crystal	space group	theory	magnetic moment [Bohr magnetons per atom]
Al₃Cr₄Y₂C₃	C2/c	r2SCAN	0.0
RuRa₃NaO₆	R3̄c	r2SCAN	0.0
CoFe₄Ta	F4̄3m	r2SCAN	1.7
CrTl₂F₆	P3̄m1	r2SCAN+U	0.0